Computed values

orthorhombic tungsten dichloride dioxide (space group Pmc2$_1$, no. 26) | r²SCAN+rVV10//rev-vdW-DF2 (remark: not checked against measurements; has imaginary modes) | E$_f$ (from solid W and O₂ gas and Cl₂ gas): -1.8 eV/atom
orthorhombic CaPdSn$_2$ (space group Cmcm, no. 63), after r2SCAN structural relaxation, unit cell with a < c < b | LAK + Boltzmann transport with a constant mean free path (remark: the same calculation in r2SCAN missed its lab check; a component's sign depends on the scattering that is assumed) | low-field Hall coefficient R$_0$ for H ∥ a at T = 295 K: -2.00 ×10⁻¹⁰ m³/C | ordinary low-field Hall coefficient R$_H$ for B ∥ b at 295 K (negative for electrons): 4.34 ×10⁻¹⁰ m³/C | low-field ordinary Hall coeff. (295 K, B ∥ c, n-type negative): 3.03 ×10⁻¹⁰ m³/C | directionally averaged low-field Hall coefficient R$_0$ at T = 295 K: 1.79 ×10⁻¹⁰ m³/C